Q: What does PBEsol ΔSCF on HSE06 geometries give for an As atom (bonded to 1 H at 1.50 Å, 1 Al at 2.45 Å, 1 Ga at 2.52 Å and 1 In at 2.65 Å; bonded to the added H; 1.4 Å into the In0.5Ga0.5As from the interface) at a regular As-As bond with added 2 H (charge 0; 1.2 Å into the In0.5Ga0.5As from the interface) in a stack of As-terminated In₀.₅Ga₀.₅As(001)/Al₂O₃ heterostructure (remark: atoms' shifts narrowly missed their lab check; one small model of the interface; the alloy is an ordered stand-in; atoms move off their sites)?
A: The defect-induced shift in the As 3d binding energy of the same atom is 0.24 eV, the As 3d ΔBE, initial-state part (with defect minus without, same atom) is -0.06 eV and the screening part of the defect-induced As 3d core-level shift (same atom, with vs. without the defect) is 0.30 eV.

Q: What does r²SCAN ΔSCF on HSE06 geometries give for an As atom (bonded to 2 Ga at 2.39 to 2.48 Å and 1 Al at 2.56 Å; 4.8 Å from the defect's centre; 0.7 Å into the GaAs from the interface) at an As dangling bond (backed by two Ga and one Al) (charge -1; 0.7 Å into the GaAs from the interface) in a stack of Al2O3 on As-terminated GaAs(001) (remark: atoms' shifts narrowly missed their lab check; one small model of the interface)?
A: The As 3d binding energy minus its average over interior sites of the GaAs without the defect is -0.92 eV.